Formula; Case; Functional; Remark; Result
InGaZnO4 in a low-density amorphous state at 5.53 g/cm³; "Zn atom (bonded to 4 O; 3.44 Å from the defect) at interstitial H (charge -1; as H on metal; nearest metals Zn at 1.7 Å, In at 1.9 Å, Zn at 2.9 Å, In at 2.9 Å and In at 3.4 Å)"; HSE06 on r2SCAN geometries; "such values missed their lab check; a learned potential made the glass; usually not the lowest form at this charge"; ⁶⁷Zn quadrupolar coupling constant C_Q 28.6 MHz
a-In–Ga–Zn–O with cation ratio In:Ga:Zn = 1:1:2; Zn atom (bonded to 5 O at 1.98 to 2.12 Å), defect-free, quenched sample 6; r2SCAN; "such values missed their lab check; a learned potential made the glass"; "⁶⁷Zn quadrupolar coupling constant C_Q 24.2 MHz; η (EFG) 0.54"